Relaxed structures from a DFT study of interstitial Cu at the Te core of the Frank partial of interstitial type in CdTe (F-43m)

They can include metastable forms and reference structures, such as a clean host or a free molecule. Learned potentials proposed many of the starting structures, and made any amorphous part.

The defect in the dipole's cell (Cd312CuTe312, net moment 1 μB), relaxed in r2SCAN:
625
Lattice="24.1519 -24.6526 0.0031 23.9229 24.6526 -0.1369 0 0 18.5481" pbc="T T T"
Cd 41.634 2.281 -0.071
Te 33.551 3.316 -0.069
Cd 28.048 4.23 -0.052
Cd 35.856 5.058 -0.067
Te 19.878 7.146 -0.055
Te 28.055 7.088 -0.085
Cd 22.601 8.015 -0.071
Cd 30.73 8.106 -0.109
Te 22.678 10.866 -0.09
Cd 25.371 11.79 -0.105
Cd 17.41 12.188 -0.067
Cd 25.422 -22.223 0.015
Te 25.29 -19.399 -0.016
Cd 27.93 -18.432 0.003
Te 27.933 -15.614 -0.013
Cd 30.635 -14.791 0.012
Cd 22.638 -14.654 -0.019
Te 30.637 -11.969 -0.02
Te 22.636 -11.82 -0.026
Cd 33.405 -11.365 -0.036
Cd 25.308 -10.852 -0.025
Te 9.509 -9.481 0.001
Te 33.358 -8.509 -0.034
Cd 12.041 -8.123 0.006
Te 25.341 -8.011 -0.032
Cd 36.134 -7.955 -0.017
Cd 19.935 -7.154 -0.036
Cd 28.048 -7.119 -0.03
Te 12.199 -5.287 0.031
Cd 6.746 -5.12 0.001
Te 36.079 -5.077 0.024
Te 28.105 -4.268 -0.031
Cd 14.588 -3.577 0.003
Cd 30.847 -3.437 -0.025
Cd 22.636 -3.308 -0.043
Te 6.686 -2.305 -0.006
Te 30.866 -0.549 0.004
Cd 33.591 0.349 -0.015
Cd 16.977 0.36 0.025
Cd 25.359 0.458 -0.039
Te 3.899 1.428 0.027
Te 25.327 3.311 -0.049
Te 17.035 3.356 0.022
Cd 19.762 4.266 -0.027
Te 9.048 5.247 -0.035
Te 11.86 8.54 0.008
Cd 14.693 8.769 -0.007
Te 14.633 11.64 -0.037
Cd 11.802 5.789 0.379
Cd 37.717 1.994 1.054
Cd 40.482 -1.373 2.027
Te 43.1 -2.342 2.128
Te 8.067 1.573 2.077
Cd 15.964 -7.577 2.243
Te 40.227 -5.809 2.188
Cd 42.977 -5.149 2.177
Te 16.053 -4.723 2.176
Cd 8.013 -1.215 2.202
Te 18.59 -0.493 2.244
Te 40.308 1.41 2.226
Cd 5.37 2.398 2.229
Cd 45.517 2.399 2.168
Cd 32.147 4.275 2.247
Te 37.393 4.52 2.233
Cd 39.949 5.777 2.155
Te 23.979 7.084 2.247
Te 32.111 7.179 2.21
Cd 26.683 8.015 2.235
Cd 34.566 8.677 2.158
Te 26.73 10.865 2.214
Te 18.651 11.088 2.25
Te 34.692 11.524 2.176
Cd 21.379 11.87 2.232
Cd 29.396 11.878 2.199
Te 21.408 14.706 2.206
Te 29.437 14.731 2.188
Cd 24.098 15.603 2.196
Cd 32.019 15.928 2.183
Cd 16.078 16.028 2.222
Te 24.096 18.434 2.176
Cd 26.745 19.42 2.182
Cd 24.106 23.239 2.16
Te 24.23 -23.244 2.341
Te 21.391 -19.438 2.306
Cd 24.017 -18.422 2.308
Te 16.006 -16.057 2.306
Te 31.939 -15.797 2.311
Te 23.966 -15.595 2.301
Cd 18.6 -14.885 2.296
Cd 26.629 -14.64 2.305
Te 34.686 -12.373 2.308
Te 18.643 -12.049 2.287
Cd 13.295 -11.772 2.306
Te 26.636 -11.809 2.295
Cd 29.344 -10.952 2.297
Cd 21.262 -10.92 2.289
Te 37.421 -9.053 2.297
Te 13.44 -8.934 2.312
Te 21.306 -8.071 2.283
Te 29.367 -8.113 2.29
Cd 32.117 -7.37 2.279
Cd 23.98 -7.079 2.285
Te 8.153 -5.897 2.321
Te 32.144 -4.5 2.295
Te 24.024 -4.229 2.276
Cd 18.581 -3.375 2.284
Cd 26.736 -3.321 2.287
Te 2.818 -2.398 2.321
Te 34.905 -0.88 2.346
Te 26.762 -0.466 2.283
Cd 29.488 0.429 2.319
Cd 21.274 0.488 2.254
Te 21.195 3.347 2.282
Te 29.451 3.295 2.267
Te 12.897 4.122 2.294
Cd 23.928 4.233 2.272
Cd 15.668 4.597 2.276
Te 5.072 5.211 2.294
Cd 7.749 6.034 2.343
Te 15.858 7.522 2.288
Cd 18.604 8.231 2.265
Cd 13.337 12.735 2.283
Cd 10.733 -4.712 2.354
Cd 34.926 -3.821 2.359
Cd 13.277 -0.422 2.367
Cd 10.55 9.45 2.369
Te 10.745 -1.885 2.523
Cd 37.068 0.03 4.018
Te 39.039 -2.05 4.355
Cd 38.905 -4.837 4.509
Cd 44.373 -1.415 4.455
Te 14.976 -1.238 4.508
Te 11.863 1.158 4.464
Te 44.262 1.393 4.468
Cd 9.253 2.281 4.539
Te 41.38 5.086 4.482
Te 35.966 7.913 4.478
Cd 30.733 8.1 4.531
Cd 38.491 9.277 4.493
Te 22.691 10.874 4.548
Te 30.765 10.974 4.519
Cd 25.383 11.803 4.534
Cd 33.299 12.301 4.501
Te 25.425 14.646 4.515
Te 17.368 15 4.541
Cd 28.085 15.644 4.507
Cd 20.112 15.705 4.524
Te 20.116 18.523 4.494
Te 28.088 18.485 4.493
Cd 22.797 19.414 4.494
Te 22.847 22.241 4.473
Cd 25.588 -22.239 4.604
Te 25.315 -19.416 4.615
Cd 20.069 -18.512 4.622
Cd 27.955 -18.455 4.616
Te 19.998 -15.697 4.617
Te 27.937 -15.632 4.613
Cd 30.636 -14.802 4.615
Cd 22.631 -14.649 4.615
Te 14.694 -12.532 4.628
Te 30.633 -11.977 4.611
Te 22.628 -11.815 4.612
Cd 33.388 -11.319 4.615
Cd 17.248 -11.235 4.608
Cd 25.302 -10.848 4.609
Te 9.5 -9.512 4.637
Te 33.353 -8.477 4.609
Te 17.34 -8.385 4.588
Te 25.339 -8.007 4.606
Cd 36.136 -7.95 4.622
Cd 19.931 -7.171 4.603
Cd 28.048 -7.115 4.607
Cd 6.764 -5.044 4.622
Te 19.977 -4.307 4.59
Te 28.103 -4.264 4.609
Cd 14.739 -4.098 4.573
Cd 30.847 -3.439 4.615
Cd 22.654 -3.302 4.597
Te 6.779 -2.214 4.563
Cd 4.093 -1.368 4.618
Te 30.865 -0.55 4.646
Te 22.664 -0.446 4.581
Cd 33.591 0.348 4.626
Cd 17.29 0.503 4.582
Cd 25.379 0.461 4.604
Te 4.096 1.453 4.586
Cd 41.611 2.285 4.565
Te 25.34 3.314 4.588
Te 33.549 3.314 4.572
Te 17.017 3.404 4.59
Cd 28.059 4.232 4.586
Cd 19.756 4.281 4.589
Te 9.117 5.084 4.604
Cd 35.854 5.055 4.575
Cd 11.978 5.431 4.625
Te 28.057 7.089 4.555
Te 19.896 7.157 4.579
Cd 22.617 8.023 4.567
Te 11.855 8.291 4.613
Cd 14.649 8.744 4.596
Te 14.603 11.612 4.599
Cd 17.381 12.167 4.564
Cd 12.05 -8.219 4.653
Te 12.181 -5.387 4.676
Te 36.08 -5.071 4.663
Cu 10.84 -1.253 4.934
Cd 37.71 1.993 5.7
Cd 13.151 -0.46 6.508
Cd 40.477 -1.373 6.671
Te 40.225 -5.814 6.826
Cd 42.974 -5.151 6.816
Te 43.095 -2.345 6.772
Cd 45.535 2.397 6.759
Cd 39.949 5.78 6.797
Cd 34.567 8.673 6.803
Te 34.691 11.519 6.823
Cd 29.399 11.887 6.838
Te 21.408 14.705 6.842
Te 29.444 14.741 6.826
Cd 24.099 15.603 6.832
Cd 32.024 15.951 6.809
Te 24.102 18.435 6.81
Cd 26.752 19.42 6.805
Cd 24.124 23.238 6.779
Te 24.251 -23.244 6.882
Te 21.391 -19.44 6.934
Cd 24.016 -18.424 6.921
Te 31.944 -15.81 6.914
Te 23.965 -15.596 6.928
Cd 18.598 -14.884 6.936
Cd 26.626 -14.641 6.92
Te 34.687 -12.396 6.914
Te 18.64 -12.048 6.935
Te 26.633 -11.809 6.925
Cd 29.34 -10.951 6.923
Cd 21.259 -10.92 6.932
Te 37.418 -9.061 6.934
Te 21.303 -8.07 6.927
Te 29.365 -8.112 6.926
Cd 15.986 -7.622 6.949
Cd 32.115 -7.368 6.935
Cd 23.978 -7.077 6.924
Te 8.163 -5.87 6.931
Te 16.103 -4.766 6.94
Te 32.142 -4.499 6.938
Te 24.024 -4.227 6.923
Cd 18.619 -3.378 6.912
Cd 26.736 -3.319 6.929
Te 2.841 -2.396 6.926
Cd 7.994 -1.248 6.892
Te 18.638 -0.491 6.904
Te 26.759 -0.464 6.935
Cd 21.319 0.495 6.916
Te 40.304 1.409 6.869
Cd 5.337 2.404 6.942
Te 29.45 3.295 6.91
Te 21.206 3.352 6.897
Te 12.9 4.052 6.918
Cd 23.939 4.239 6.903
Cd 32.147 4.274 6.889
Te 37.392 4.522 6.874
Cd 15.657 4.585 6.883
Te 5.083 5.216 6.931
Cd 7.768 6.02 6.879
Te 23.983 7.09 6.89
Te 32.111 7.178 6.852
Te 15.855 7.507 6.901
Cd 26.687 8.021 6.874
Cd 18.601 8.224 6.89
Cd 10.561 9.422 6.875
Te 26.733 10.87 6.855
Te 18.647 11.082 6.88
Cd 21.375 11.868 6.863
Cd 13.335 12.726 6.921
Cd 16.074 16.023 6.858
Te 16.003 -16.054 6.955
Cd 13.301 -11.794 6.958
Te 13.452 -8.955 6.976
Cd 10.726 -4.631 6.956
Cd 34.925 -3.821 6.999
Te 34.904 -0.88 6.988
Cd 29.486 0.429 6.961
Te 8.036 1.548 7
Te 10.73 -1.836 7.374
Cd 37.062 0.032 8.668
Te 14.702 -0.923 8.866
Cd 11.87 5.679 8.906
Te 39.03 -2.056 8.994
Cd 38.903 -4.844 9.147
Cd 44.391 -1.415 9.087
Te 44.296 1.394 9.079
Te 41.388 5.083 9.117
Te 35.967 7.913 9.123
Cd 38.49 9.282 9.145
Cd 33.298 12.328 9.139
Cd 28.076 15.631 9.146
Te 20.125 18.527 9.131
Te 28.072 18.47 9.128
Cd 22.806 19.42 9.128
Te 22.871 22.248 9.101
Cd 25.446 -22.232 9.213
Te 25.292 -19.407 9.242
Cd 27.928 -18.433 9.225
Te 27.932 -15.616 9.237
Cd 30.634 -14.797 9.207
Cd 22.634 -14.653 9.247
Te 30.635 -11.975 9.235
Te 22.631 -11.819 9.249
Cd 33.403 -11.369 9.247
Cd 25.303 -10.85 9.243
Te 33.356 -8.514 9.244
Te 25.336 -8.009 9.244
Cd 28.044 -7.117 9.244
Te 19.973 -4.298 9.249
Te 28.101 -4.265 9.249
Cd 14.632 -3.835 9.161
Cd 22.653 -3.304 9.247
Te 6.742 -2.282 9.206
Cd 17.228 0.483 9.182
Te 3.93 1.421 9.184
Cd 41.644 2.284 9.187
Te 25.329 3.315 9.231
Te 33.551 3.315 9.213
Te 17.059 3.396 9.176
Cd 28.051 4.232 9.226
Cd 19.806 4.284 9.214
Cd 35.858 5.053 9.219
Te 28.057 7.09 9.195
Te 19.881 7.157 9.217
Cd 22.608 8.023 9.207
Cd 30.732 8.107 9.17
Te 11.863 8.453 9.22
Cd 14.686 8.746 9.201
Te 22.679 10.872 9.187
Te 30.768 10.982 9.157
Te 14.624 11.617 9.236
Cd 25.374 11.797 9.174
Cd 17.399 12.175 9.197
Te 25.415 14.639 9.154
Te 17.375 15.005 9.178
Cd 20.119 15.708 9.161
Cd 20.074 -18.508 9.254
Te 19.999 -15.694 9.256
Te 14.69 -12.527 9.291
Cd 17.254 -11.257 9.27
Te 9.5 -9.481 9.268
Te 17.363 -8.408 9.279
Cd 12.048 -8.169 9.284
Cd 36.131 -7.96 9.258
Cd 19.941 -7.162 9.252
Te 12.171 -5.326 9.289
Cd 6.76 -5.106 9.256
Te 36.077 -5.081 9.3
Cd 30.844 -3.436 9.255
Cd 4.07 -1.396 9.26
Te 30.862 -0.548 9.288
Te 22.65 -0.447 9.259
Cd 33.587 0.348 9.267
Cd 25.37 0.462 9.258
Te 9.08 5.225 9.257
Cd 9.151 2.466 9.445
Cd 37.731 1.987 10.349
Te 11.793 2.025 10.981
Cd 40.482 -1.374 11.299
Cd 13.419 -0.437 11.255
Te 43.102 -2.345 11.399
Cd 45.507 2.392 11.404
Te 12.981 4.516 11.395
Cd 39.959 5.775 11.434
Cd 34.566 8.692 11.439
Te 24.098 18.43 11.448
Cd 26.751 19.411 11.45
Cd 24.125 23.236 11.424
Te 24.222 -23.247 11.54
Te 40.226 -5.819 11.463
Cd 42.976 -5.152 11.45
Te 16 -4.648 11.511
Cd 7.982 -1.335 11.531
Te 40.333 1.41 11.492
Cd 5.032 2.442 11.545
Te 29.448 3.296 11.547
Cd 23.915 4.226 11.547
Cd 32.145 4.28 11.526
Cd 15.926 4.539 11.526
Te 37.401 4.519 11.514
Cd 7.697 6.125 11.545
Te 23.971 7.078 11.526
Te 32.113 7.185 11.489
Te 15.802 7.463 11.548
Cd 26.677 8.016 11.512
Cd 18.574 8.199 11.534
Te 26.732 10.866 11.491
Te 18.624 11.056 11.522
Te 34.693 11.542 11.458
Cd 21.357 11.852 11.505
Cd 29.398 11.891 11.475
Te 21.397 14.691 11.481
Te 29.453 14.747 11.462
Cd 24.088 15.596 11.472
Cd 16.072 16.017 11.496
Cd 32.033 15.969 11.454
Te 21.387 -19.444 11.569
Te 29.183 -19.403 11.558
Cd 24.01 -18.422 11.562
Te 16.014 -16.059 11.594
Te 31.914 -15.735 11.556
Te 23.967 -15.596 11.564
Cd 18.607 -14.883 11.583
Cd 26.628 -14.638 11.554
Te 34.692 -12.432 11.566
Te 18.649 -12.047 11.596
Te 26.637 -11.809 11.559
Cd 13.289 -11.732 11.603
Cd 29.343 -10.954 11.553
Cd 21.266 -10.919 11.572
Te 37.416 -9.072 11.57
Te 13.424 -8.887 11.626
Te 21.307 -8.07 11.574
Te 29.368 -8.115 11.558
Cd 15.944 -7.512 11.555
Cd 32.119 -7.375 11.558
Cd 23.982 -7.081 11.568
Te 8.186 -5.847 11.576
Cd 10.753 -4.583 11.608
Te 32.144 -4.505 11.571
Te 24.021 -4.23 11.569
Cd 34.925 -3.825 11.634
Cd 18.566 -3.376 11.553
Cd 26.733 -3.323 11.57
Te 2.843 -2.404 11.584
Te 10.796 -1.729 11.633
Te 34.904 -0.885 11.624
Te 18.499 -0.486 11.553
Te 26.754 -0.468 11.581
Cd 29.481 0.431 11.603
Cd 21.214 0.475 11.558
Te 7.665 1.446 11.564
Te 21.173 3.339 11.553
Cd 10.554 9.374 11.587
Cd 13.333 12.716 11.553
Cd 37.065 0.028 13.299
Te 39.04 -2.051 13.627
Cd 44.382 -1.414 13.721
Te 44.292 1.395 13.735
Te 22.858 22.243 13.737
Cd 38.907 -4.838 13.781
Cd 14.638 -3.799 13.844
Te 14.51 -0.95 13.777
Cd 41.638 2.278 13.833
Te 33.554 3.318 13.846
Cd 35.859 5.063 13.85
Te 41.391 5.078 13.756
Te 28.053 7.087 13.829
Te 35.971 7.923 13.753
Cd 22.593 8.009 13.842
Cd 30.728 8.109 13.805
Cd 38.494 9.296 13.771
Te 22.675 10.861 13.822
Te 30.769 10.986 13.793
Cd 25.369 11.791 13.808
Cd 17.363 12.144 13.839
Cd 33.297 12.339 13.775
Te 25.415 14.635 13.788
Te 17.357 14.979 13.815
Cd 28.078 15.626 13.782
Cd 20.1 15.695 13.797
Te 20.116 18.516 13.766
Te 28.078 18.465 13.768
Cd 22.797 19.413 13.765
Cd 25.395 -22.233 13.885
Te 25.28 -19.406 13.887
Cd 20.078 -18.52 13.895
Cd 27.916 -18.427 13.887
Te 20.014 -15.707 13.892
Te 27.917 -15.61 13.883
Cd 30.608 -14.77 13.875
Cd 22.645 -14.654 13.888
Te 14.697 -12.51 13.91
Te 30.634 -11.952 13.878
Te 22.641 -11.821 13.886
Cd 33.405 -11.35 13.875
Cd 17.239 -11.184 13.898
Cd 25.314 -10.855 13.884
Te 9.504 -9.467 13.912
Te 33.359 -8.501 13.877
Te 17.313 -8.329 13.897
Cd 12.017 -8.075 13.937
Te 25.348 -8.014 13.881
Cd 36.136 -7.957 13.893
Cd 19.919 -7.154 13.884
Cd 28.055 -7.123 13.881
Cd 6.767 -5.11 13.907
Te 36.082 -5.078 13.935
Te 19.938 -4.29 13.88
Te 28.107 -4.271 13.885
Cd 30.848 -3.44 13.889
Cd 22.623 -3.306 13.879
Te 6.779 -2.286 13.89
Cd 4.106 -1.394 13.901
Te 30.867 -0.551 13.921
Te 22.605 -0.449 13.881
Cd 17.074 0.394 13.892
Cd 33.589 0.351 13.899
Cd 25.333 0.454 13.887
Te 3.873 1.421 13.886
Cd 8.805 2.319 13.942
Te 25.32 3.308 13.866
Te 17.001 3.358 13.901
Cd 28.044 4.229 13.861
Cd 19.764 4.261 13.878
Te 8.894 5.132 13.882
Cd 11.689 5.365 13.9
Te 19.861 7.139 13.856
Te 11.821 8.24 13.881
Cd 14.619 8.705 13.876
Te 14.586 11.571 13.872
Te 12.118 -5.23 13.98
Te 11.598 1.882 14.092
Cd 11.498 -0.985 14.248
Cd 37.731 1.991 14.973
Cd 40.484 -1.374 15.94
Te 43.104 -2.343 16.04
Te 40.228 -5.814 16.098
Cd 42.977 -5.149 16.087
Te 40.325 1.409 16.137
Cd 45.502 2.392 16.066
Te 37.4 4.52 16.144
Cd 39.957 5.777 16.068
Te 32.113 7.185 16.121
Cd 26.674 8.013 16.146
Cd 34.565 8.693 16.07
Te 26.73 10.864 16.125
Te 34.695 11.542 16.088
Cd 21.364 11.857 16.139
Cd 29.396 11.888 16.111
Te 21.399 14.695 16.114
Te 29.45 14.743 16.101
Cd 24.09 15.597 16.104
Cd 16.075 16.022 16.131
Cd 32.03 15.965 16.098
Te 24.096 18.43 16.084
Cd 26.75 19.408 16.086
Cd 24.117 23.237 16.053
Te 24.215 -23.245 16.228
Te 21.387 -19.444 16.216
Te 29.186 -19.39 16.214
Cd 24.008 -18.42 16.211
Te 16.013 -16.058 16.22
Te 31.911 -15.715 16.203
Te 23.97 -15.594 16.211
Cd 18.607 -14.885 16.203
Cd 26.632 -14.64 16.215
Te 34.694 -12.417 16.187
Te 18.652 -12.049 16.193
Te 26.64 -11.81 16.206
Cd 13.29 -11.728 16.219
Cd 29.347 -10.956 16.207
Cd 21.269 -10.918 16.203
Te 37.419 -9.065 16.206
Te 13.435 -8.884 16.23
Te 21.307 -8.069 16.193
Te 29.371 -8.116 16.202
Cd 15.93 -7.449 16.219
Cd 32.121 -7.375 16.199
Cd 23.982 -7.082 16.195
Te 8.179 -5.855 16.233
Te 15.954 -4.59 16.227
Te 32.146 -4.505 16.208
Te 24.02 -4.232 16.189
Cd 18.536 -3.368 16.195
Cd 26.732 -3.325 16.199
Te 2.83 -2.407 16.203
Cd 8.057 -1.403 16.24
Te 18.469 -0.485 16.223
Te 26.755 -0.469 16.196
Cd 29.481 0.43 16.23
Cd 21.178 0.467 16.192
Cd 5.029 2.458 16.227
Te 21.169 3.333 16.195
Te 29.448 3.296 16.18
Cd 23.909 4.222 16.183
Cd 32.145 4.279 16.158
Cd 7.701 6.148 16.216
Te 23.968 7.075 16.158
Te 15.817 7.494 16.2
Cd 18.587 8.213 16.181
Cd 10.549 9.39 16.167
Te 18.632 11.068 16.158
Cd 13.336 12.724 16.197
Cd 10.69 -4.469 16.323
Cd 34.926 -3.824 16.269
Te 34.905 -0.884 16.255
Te 7.621 1.397 16.254
Cd 15.878 4.563 16.273
Te 12.951 4.657 16.452
Te 10.764 -1.686 16.78
Te 11.991 2.088 16.978
Cd 37.067 0.029 17.926
Cd 9.32 2.496 18.177
Te 39.036 -2.052 18.264
Cd 38.905 -4.84 18.417
Cd 44.387 -1.413 18.362
Te 14.397 -0.754 18.397
Te 44.288 1.396 18.394
Te 41.388 5.081 18.394
Te 35.967 7.917 18.384
Cd 38.491 9.286 18.398
Te 30.769 10.981 18.428
Cd 33.299 12.329 18.409
Te 25.409 14.632 18.424
Cd 28.069 15.621 18.416
Cd 20.125 15.714 18.434
Te 20.125 18.532 18.403
Te 28.058 18.458 18.411
Cd 22.807 19.422 18.403
Te 22.866 22.25 18.379
Cd 20.074 -18.511 18.536
Te 20.003 -15.698 18.526
Te 14.691 -12.523 18.529
Cd 17.25 -11.24 18.508
Te 17.355 -8.391 18.479
Te 19.957 -4.294 18.499
Cd 4.035 -1.386 18.537
Te 22.64 -0.451 18.482
Te 17.38 15.017 18.452
